- Si(100)-(2×1) with the dangling bond of each dimer atom saturated by H, band of the twist of CH2 bonded to two C (mixed with the twist of CH2 bonded to C and Si; one mode per cell) at the reacting site after the step Si-H* + Si(nPr)Cl3 → Si-Si(nPr)Cl2* + HCl, simulation cell of 1.2 nm²: DFT (PBEsol) (remark: not checked against measurements; the product may have lower forms; rough, from few k-points) IR intensity per cell summed over both in-plane directions 1.7 km/mol
- (101)-oriented alpha-cristobalite SiO2 with 4.9 Q3 Si-OH surface sites per nm², band of the O-H stretch of weakly hydrogen-bonded OH bonded to Si (one mode per cell) at the reacting site before the step O-H* + Si(nPr)Cl3 → O-SiCl3* + C3H8, simulation cell of 1.6 nm²: DFT (PBEsol) (remark: not checked against measurements) IR intensity per cell with the field normal to the surface 15 km/mol